| compound | symmetry | functional | remark | result |
|---|---|---|---|---|
| ThCo2Ni3 (010) | Cmmm | RPBE | on the ThNi side of (010), next to Ni and Th | barrier to splitting adsorbed N2 in RPBE 1.02 eV; barrier to splitting gaseous N2 in RPBE 0.10 eV; energy of N2's fragments side by side in RPBE -0.99 eV; transition-state energy for splitting N2 in RPBE 0.102 eV |
| YAlGeO5 | Pbam | DFT-r2SCAN | - | energy of formation -3.02 eV per atom |
| Ag7Sn3 | P21/m | r2SCAN+rVV10 | - | net moment 0.00 μB per atom |
| ScInSn | Cmcm | DFT-r2SCAN | - | net moment 0.00 μB per atom |
| Pt2Cu | Pnma | DFT-r2SCAN | - | shear modulus 77 GPa; Young's modulus 208 GPa |
| La2IrO6 | P21/c | DFT-HSE06 | - | theoretical least direct gap 2.02 eV |
| Cr3N | P6322 | DFT-PBEsol | - | shear modulus 153 GPa; Young's modulus 390 GPa |
| La3Bi2Te | Immm | r2SCAN+rVV10 | - | volume 35.5 Å³ per atom |
| CsCl-type ThBi (321) | - | DFT-r2SCAN | - | work function 3.59 eV |
| LaNi2Al5 | Immm | DFT-r2SCAN | - | energy of formation -0.64 eV per atom |
| Au7CdAl2 | P21 | DFT-r2SCAN | - | energy of formation -0.21 eV per atom |
| BaWTeO5F2 | P21/c | r2SCAN+rVV10 | - | density 6.36 g/cm³; energy above competing phases -11 meV/atom; cohesive energy 5.48 eV/atom |